First-principles data

Task: estimate the DFT (PBEsol) result for TiMn<sub>7</sub>In (#44) (remark: doubtful).
Answer: mass per unit volume 8.247 g/cc, mean NN distance 2.391 Å, cell length a 2.765 Å, unit-cell parameter b 9.621 Å, c-axis lattice parameter 8.285 Å and mean nearest-neighbour (NN) distance of titanium for a coordination number of 12 2.672 Å

Q: What does HSE06+D3 give for InAl<sub>2</sub>Se<sub>3</sub> (#12)?
A: The mass per unit volume is 4.138 g/cc, the mean NN distance is 2.462 Å, the cell length a is 17.33 Å, the unit-cell parameter b is 3.823 Å, the c-axis lattice parameter is 10.28 Å and the β angle of the conventional unit cell is 106.9 degrees.

Q: What does r2SCAN meta-GGA give for NiPd2Cd4 (I4/mmm)?
A: The mass per unit volume is 10.05 g/cc, the mean NN distance is 2.763 Å, the cell length a is 3.070 Å, the c-axis lattice parameter is 25.29 Å, the mean nearest-neighbour (NN) distance of palladium for a coordination number of 12 is 2.901 Å and the mean nearest-neighbour (NN) distance of nickel for a coordination number of 12 is 2.819 Å.

Task: estimate the r2SCAN meta-GGA result for TaNb<sub>5</sub>In<sub>2</sub> (#139).
Answer: mass per unit volume 9.646 g/cc, mean NN distance 2.873 Å, cell length a 4.855 Å, c-axis lattice parameter 12.79 Å, mean nearest-neighbour (NN) distance of tantalum for a coordination number of 9 2.879 Å and mean nearest-neighbour (NN) distance of niobium for a coordination number of 9 2.905 Å

Task: estimate the DFT (PBEsol) result for CaMg<sub>2</sub>CdTe<sub>4</sub> (#139).
Answer: mass per unit volume 5.325 g/cc, mean NN distance 2.971 Å, cell length a 6.076 Å, c-axis lattice parameter 12.02 Å and mean nearest-neighbour (NN) distance of tellurium for a coordination number of 6 3.028 Å

Task: estimate the DFT (PBEsol) result for Ni<sub>4</sub>MnFe<sub>3</sub> (#139).
Answer: mass per unit volume 8.828 g/cc, mean NN distance 2.465 Å, cell length a 4.929 Å, c-axis lattice parameter 7.080 Å, mean nearest-neighbour (NN) distance of iron for a coordination number of 12 2.478 Å and mean nearest-neighbour (NN) distance of manganese for a coordination number of 12 2.478 Å

Q: What does HSE06 hybrid DFT give for Cd<sub>2</sub>Zn<sub>4</sub>S<sub>2</sub>Te<sub>3</sub>Se (#8)?
A: The mass per unit volume is 5.235 g/cc, the mean NN distance is 2.497 Å, the cell length a is 21.92 Å, the unit-cell parameter b is 4.238 Å, the c-axis lattice parameter is 7.335 Å and the β angle of the conventional unit cell is 109.5 degrees.

Q: What does DFT (PBEsol) give for Na<sub>3</sub>AgAl<sub>2</sub>B<sub>2</sub>S<sub>8</sub> (#5)?
A: The mass per unit volume is 2.803 g/cc, the mean NN distance is 2.159 Å, the cell length a is 8.493 Å, the unit-cell parameter b is 8.350 Å, the c-axis lattice parameter is 8.502 Å and the β angle of the conventional unit cell is 90.10 degrees.